Simulation summary

[r²SCAN+rVV10] clean ruthenium (0001) surface, (tert-butylimido)tris(dimethylamido)tantalum adsorbed on a full inhibitor layer of butanethiol (bound by BuSH → C4H9S* + ½ H2; 5.7 per nm²), in-plane cell area 1.57 nm² (remark: not checked against measurements): molecular adsorption energy (negative if bound) = -0.75 eV
[optB88-vdW//r²SCAN+rVV10] NH-functionalized TiN(111) with all sites of the next N plane taken by NH, tricarbonyl(2,3-dimethylbutadiene)ruthenium adsorbed, in-plane cell area 0.93 nm² (remark: not checked against measurements): molecular adsorption energy (negative if bound) = -0.77 eV
[r²SCAN+rVV10] clean tungsten (110) surface, Mo(C6H6)2 adsorbed on a full inhibitor layer of aniline (bound by aniline → C6H6N* + ½ H2; 2.7 per nm²), in-plane cell area 1.48 nm² (remark: not checked against measurements; a structure isn't fully relaxed): molecular adsorption energy (negative if bound) = -0.81 eV
[rev-vdW-DF2//r²SCAN+rVV10] dehydrated surface of amorphous SiO2 bearing strained, exposed Si centers and 1.4 free OH groups per square nanometer, bis(ethylcyclopentadienyl)ruthenium adsorbed on a full inhibitor layer of aniline (bound by aniline → C6H6N* + H*; 1.4 per nm²), less one molecule per cell,, in-plane cell area 1.45 nm² (remark: not checked against measurements; crowded by its periodic images; one patch of a glass that a learned potential made; the slab has a lower form): molecular adsorption energy (negative if bound) = -1.00 eV
[rev-vdW-DF2//r²SCAN+rVV10] amorphous HfO2 with 6.7×10¹⁴ OH/cm², (cyclopentadienyl)tris(dimethylamido)hafnium adsorbed on a full inhibitor layer of 1-hexyne (bound by BuCCH + OH* → C6H9* + H2O; 5.0 per nm²), less one molecule per cell,, in-plane cell area 1.19 nm² (remark: not checked against measurements; one patch of a glass that a learned potential made): molecular adsorption energy (negative if bound) = -0.69 eV
[rev-vdW-DF2//r²SCAN+rVV10] clean copper (100) surface, bis(ethylcyclopentadienyl)ruthenium adsorbed on a full inhibitor layer of butanethiol (bound by BuSH → C4H9S* + ½ H2; 5.9 per nm²), in-plane cell area 1.01 nm² (remark: not checked against measurements; crowded by its periodic images): molecular adsorption energy (negative if bound) = -0.65 eV